Computed values

CdCON2H4Cl2 in No. 2, In incorporated on the Cd sublattice / r2SCAN+rVV10 with HSE06 band edges (remark: further charges may be stable) / (1+/1−) thermodynamic transition level above the valence band edge: 3.44 eV / (1+/1−) thermodynamic transition level below the conduction band edge: 1.82 eV
Hf0.75Cr0.25N in Fm-3m, random alloy / r2SCAN meta-GGA / enthalpy of formation: -1.57 eV atom⁻¹
antifluorite Na2Se, interstitial Na / HSE06 hybrid DFT / (1+/0) thermodynamic transition level above the valence band edge: 2.96 eV / (1+/0) thermodynamic transition level below the conduction band edge: 0.09 eV
wurtzite AlN in No. 186, O incorporated on the N sublattice complexed with Zr incorporated on the Al sublattice / HSE06 hybrid DFT / binding energy for Fermi energy at the valence band edge (positive = bound): -0.55 eV / binding energy for Fermi energy at mid-gap (positive = bound): -0.55 eV / binding energy for Fermi energy at the conduction band edge (positive = bound): 1.47 eV / binding energy for neutral pair from neutral constituents (positive = bound): 1.30 eV
(Ti0.25In0.75)2O3 in No. 15, random mixed crystal / r2SCAN+U / mean nearest-neighbour Ti–O distance: 2.09 angstrom / mean nearest-neighbour In–O distance: 2.20 angstrom
Ba9In4 in I4/m, (100) surface, ending in In over Ba / r2SCAN meta-GGA / work function Φ: 2.47 eV
Ag3SnSe2S2(2 0 -1) in No. 5, a half-occupied layer of Ag termination above S / r2SCAN+rVV10 / work function Φ: 5.88 eV
Na2MnP2O7(0 0 1) in No. 2, NaO termination above P / r2SCAN+U / outward relaxation of surface Na atoms relative to the slab center: -0.14 angstrom / outward relaxation of surface O atoms relative to the slab center: 0.02 angstrom
Cd2Sn2AsP3 in C2, Al on Sn's site, in the growth that favours it most / r2SCAN+rVV10 with HSE06 band edges / E_form at the VBM (q = 0): 0.87 eV / E_form at the VBM (q = -1): 0.90 eV
ZnSn2O5 in No. 63, Al incorporated on the Sn sublattice / r2SCAN with HSE06 band edges / unpaired electron count at charge +1: 0.00 / unpaired electron count at charge 0: 1 / unpaired electron count at charge -1: 0.00
4H-SiC(11-20), SiC termination above SiC / r2SCAN meta-GGA / position of filled surface states above the valence band edge: 0.36 eV / unoccupied surface-state depth (E_c − E_ss): 0.98 eV / mean tensile surface stress (τ_11 + τ_22)/2: -1.3 N/m
Mg14CdZnO16(1 0 0) in No. 47, Mg6CdZnO8 termination above Mg8O8, from the bulk band edges / r2SCAN meta-GGA / conduction band minimum below the vacuum level: 0.79 eV